formula, case, functional, remark, result
OH-terminated amorphous HfO2 (6.7 OH nm⁻²), "reaction O-[C3H7Cl2Si]* + HfCl4 → O-HfCl3* + [C3H7Cl2Si]Cl* at a full inhibitor layer of trichloro(propyl)silane (bound by Si(nPr)Cl3 + H* → SiC3H7Cl2* + HCl; 2.5 per nm²), less one molecule per cell,, surface cell area 1.19 nm²", r2SCAN+rVV10, not checked against measurements; one patch of a glass that a learned potential made, "reaction energy to the adsorbed products, relative to the separated reactants -0.52 eV"
bare TiN(100), "reaction Ru(cymene)(chd) → Ru(chd)* + cymene* (Ru(cymene)(chd) = (1,3-cyclohexadiene)(p-cymene)ruthenium) at a full inhibitor layer of acetic acid (bound by AcOH → C2H3O2* + ½ H2; 5.6 per nm²), 1.78 nm² cell", rev-vdW-DF2//r2SCAN+rVV10, "not checked against measurements; a surface atom is drawn up, over an unknown barrier; from a constrained structure, not a true saddle; its electronic state is in doubt; the inhibitors move aside, over an unknown barrier", "transition-state level, with the zero of energy at the separated reactants 5.92 eV; energy barrier with respect to the adsorbed state 6.42 eV; ΔE_TS = E_TS(with inhibitor) − E_TS(without inhibitor), best site on each surface 5.90 eV"